C14 ZrV$_{2}$ | LDA | average DOS within approximately ±0.4 eV of the Fermi level: 1.627 states/eV per atom
In$_{2}$Ga$_{2}$N$_{3}$As (space group P3m1, trigonal) | HSEsol | average DOS within approximately ±0.4 eV of the Fermi level: 0.053 states/eV per atom